Calculated properties

We ran RPBE//rev-vdW-DF2 on Ru(C2H5)* dissociation to Ru(C2H4)* + H* at the (10-11) surface of ruthenium (remark: the barrier may be too low, as DFT didn't follow the whole path) and found that its activation barrier relative to the adsorbed reactant is 0.43 eV.